First-principles data

trigonal Hf<sub>3</sub>Se<sub>5</sub>S (P31m, trigonal) by PBE+D3(BJ) (remark: doubtful) → static dielectric constant 39.9
trigonal In<sub>3</sub>NAs<sub>2</sub> (P3m1, trigonal), neutral N-on-As antisite (site 2 of 2), 24-atom supercell, elemental reference states by LDA → formation energy 0.44 eV
orthorhombic BaSrTiSnO<sub>6</sub> (Pmmm, orthorhombic) by rSCAN → m<sub>e</sub>* 0.39 m₀
rhombohedral Si<sub>8</sub>Ge<sub>7</sub>S (R3m, rhombohedral), widely separated impurity pair by GGA-PBEsol (remark: doubtful: the reference from which the result counts may be unsound) → binding energy E<sub>b</sub> of the defect pair (negative for attraction) 0.399 eV
rhombohedral Li<sub>3</sub>Ga<sub>2</sub> (R-3m, rhombohedral), neutral missing Ga atom, 35-site supercell by SCAN → density of states within about 0.4 eV of the Fermi energy 0.241 states/eV per atom
L11 PtAg (R-3m), Li substituting for Ag, 6.25% Li by LAK → density of states within about 0.4 eV of the Fermi energy 0.422 states/eV per atom
CoNiSi2 (Pmn21), neutral Si-on-Co antisite, under -1.5% of biaxial strain in the (100) plane (on the ordered crystal's own axes), 32-atom cell, from the pure elements by r²SCAN (remark: doubtful: it includes the strain energy of another functional's geometry) → formation energy 2.29 eV
rhombohedral strontium subnitride (Sr<sub>2</sub>N) (R-3m, rhombohedral) by PET-MAD-S 1.6 (machine-learned potential) → cell volume per atom 29.3 Å^3/atom
MgZnO2 (C2), neutral Mg-on-Zn antisite (site 2 of 3), 36-atom cell by GGA-PBEsol → mean radial shift ⟨Δr⟩ of the defect's first neighbours (negative if inward) -0.010 Å, maximum host-atom displacement Δr<sub>max</sub> 0.017 Å
wurtzite copper iodide (P6<sub>3</sub>mc, hexagonal), neutral H at an interstitial site, 36-atom simulation cell, I-rich chemical potentials by PET-OMAD-S (machine-learned potential) → formation energy 0.66 eV
cubic SiGe<sub>4</sub>C<sub>3</sub> (P-43m, cubic) by GGA-PBE → ρ 5.043 g/cm³, ⟨d<sub>NN</sub>⟩ 2.096 Å, a-axis lattice constant 4.888 Å, average distance from Si to its 4 nearest neighbors 2.262 Å, average distance from Ge to its 4 nearest neighbors 2.120 Å
NaLi2N3C3O3 (Cm) by GGA-PBE → static dielectric constant 8.0
CeRu2Si2 (I4/mmm), Ni substituting for Si, 10% Ni by GGA-PBEsol → a-axis lattice constant 4.144 Å, c-axis lattice parameter 9.555 Å, mean dopant–neighbour distance over the 5 closest atoms 2.423 Å, volume change per atom -0.960 %
monoclinic ordered Ge<sub>0.25</sub>Si<sub>0.75</sub> (Pm, monoclinic), neutral missing Si atom (site 1 of 9), 24-atom simulation cell, Si-rich chemical potentials by r²SCAN → formation energy 3.38 eV
rhombohedral Nb<sub>2</sub>VMoO<sub>6</sub> (R3, rhombohedral) by GGA-PBE → total magnetic moment per atom 0.27 μB/atom
tetragonal ordered Ba<sub>0.5</sub>Sr<sub>0.5</sub>ZrO<sub>3</sub> (I-42m, tetragonal), Zr-site Hf, substitution level 1/8 by MACE-MPA-0+D3(BJ) (machine-learned potential) → energy of substitution -0.76 eV
tetragonal LaY<sub>7</sub>O<sub>8</sub>H<sub>8</sub> (P4mm, tetragonal) by GGA-PBE → cell volume per atom 13.0 Å^3/atom
tetragonal ditantalum nitride (Ta<sub>2</sub>N) (I4<sub>1</sub>/amd, tetragonal), (110) surface, 6.2 Å thick layer by MACE-MPA-0 (machine-learned potential) → surface energy γ 2.28 J m⁻²
SrPbRu2O6 (I-42m) by GGA-PBEsol → cell volume per atom 12.0 Å^3/atom
tetragonal LaScTe (P4/nmm, tetragonal), (100) surface, 4.4 Å thick layer by GGA-PBE → density of states within about 0.2 eV of the Fermi energy 1.672 states/eV per atom
tetragonal VTaC<sub>2</sub> (P4/mmm, tetragonal), (110) surface, 8.7 Å thick layer by GGA-PBE → electron work function 3.80 eV
trigonal ordered InAs<sub>0.5</sub>P<sub>0.5</sub> (P3m1, trigonal), (11-20) surface, 4.2 Å thick layer by PBE0@PBE → valence band maximum below the vacuum level 6.20 eV
tetragonal HfZr<sub>2</sub>N<sub>3</sub> (I4/mmm, tetragonal) by GGA-PBE → lowest Γ-point phonon frequency excluding acoustic modes (imaginary reported as negative) 141.0 cm-1
monoclinic Al<sub>4</sub>SiO<sub>8</sub> (C2/m, monoclinic), (001) surface, 7.4 Å thick layer by LDA (remark: doubtful: it includes the strain energy of another functional's geometry) → surface energy γ 2.29 J m⁻²